When Cd2OSe (I-42d) is calculated with HISS, the calculated band gap is 1.34 eV.
We ran PBEsol on a slab model of the (001) surface of BiSc3Te2 (ca. 12 Å thick, in the ordered crystal's own setting, outermost Te sites occupied by Se) and found that its density of states within about 0.2 eV of the Fermi level is 0.842 states/eV per atom.
We ran HSE06 on sulfur replacing oxygen (next to 4 La) in pyrochlore lanthanum zirconate (1 out of 28) and found that its calculated widest gap near the Fermi level is 5.499 eV and its calculated gap between filled and empty levels is 5.499 eV.
When GaHf2C (P63/mmc) is calculated with r2SCAN+SOC, the density of states within about 0.4 eV of the Fermi level is 0.285 states/eV per atom.
When a neutral S vacancy (9-fold site) in Bi2OS2 (Cmc21) (30-atom cell, from the pure elements) is calculated with MACE-MPA-0 (machine-learned potential) (remark: doubtful: it relaxed to a cell whose proportions differ from the given one's by over 8%), the formation energy is 1.76 eV.
We ran HSE06 on the (100) surface of Cs3PtO4 (I4/mmm) (16.8 Å film) and found that its work function is 4.55 eV.
We ran TASK on the (10-10) ZrHf2C2N surface (P-3m1) (film 8.4 angstroms in thickness) and found that its work function is 4.26 eV.
When a neutral Sc vacancy (6-fold site) in Sc3C2Sb (P63/mmc) (36-atom cell) is calculated with r2SCAN+rVV10 (remark: doubtful: the average over energy may be far from the value at the Fermi level itself, and can even change the other way), the density of states within about 0.4 eV of the Fermi level is 0.591 states/eV per atom.
When TlHClBr (Cm) is calculated with PBEsol, the lattice constant a is 8.672 Å, the lattice constant b is 5.014 Å, the lattice constant c is 6.996 Å, the density is 3.849 g/cm³, the mean distance to the nearest neighbour is 1.987 Å and the β of the conventional cell is 114.5 °.
When IrLa6Te2 (P-62m) is calculated with PBEsol, the volume is 29.2 Å³ per atom.
We ran r2SCAN+rVV10 on the (10-10) surface of MgNi (P63/mmc) (12.9 Å film) (remark: doubtful: it includes the strain energy of another functional's geometry) and found that its surface energy is 1.71 J/m².
We ran r2SCAN on bismuth replacing silicon in B20 nickel monosilicide (1 out of 16) and found that its density of states within about 0.4 eV of the Fermi level is 0.317 states/eV per atom.
We ran MS-PBEl on Al5Ag4 (P-1) and found that its density of states within about 0.4 eV of the Fermi level is 0.314 states/eV per atom.
We ran r2SCAN on GaAl3Ag4Se8 (P1) and found that its formation energy is -0.69 eV per atom.
When the (110) Ni3PdFe2Mn2 surface (P4/mmm) (film 9.3 angstroms in thickness) is calculated with PBEsol, the surface energy is 2.23 J/m².
When NbV4Fe5 (P4/mmm) is calculated with r2SCAN (remark: doubtful; without LO-TO splitting), the highest zone-center phonon is 299 cm⁻¹.
We ran r2SCAN on Co5WTi6 (Immm) (remark: doubtful: it includes the strain energy of another functional's geometry) and found that its formation energy is -0.32 eV per atom.
We ran r2SCAN on the (100) AuCuCs2Br6 surface (I4/mmm) (film 7.5 angstroms in thickness) and found that its calculated band gap is 1.10 eV.
We ran LDA on arsenic replacing sulfur in AcCsS2 (R-3m) (1 out of 14) and found that its net spin moment of the cell is 0.999 μB and its largest spin moment on one atom is 0.302 μB.
When the neutral barium vacancy in AuPt2Ba6 (P-31m) (simulation box of 27 atoms) is calculated with SG4 (remark: doubtful), the density of states within about 0.4 eV of the Fermi level is 0.642 states/eV per atom.
We ran vdW-DF3-opt1 on Hg2CdSeTe2 (Imm2) (remark: doubtful: it includes the strain energy of another functional's geometry) and found that its formation energy is -0.20 eV per atom.
When the (11-20) surface of RbTlS (P3m1) (10.7 Å film) is calculated with r2SCAN, the surface energy is 0.25 J/m².
When TaNbRu3 (Cmcm) is calculated with LDA, the density of states within about 0.4 eV of the Fermi level is 0.735 states/eV per atom.
When the (100) In5P2AsSb2 surface (Imm2) (film 8.7 angstroms in thickness) is calculated with HSE06, the electron affinity is 3.70 eV.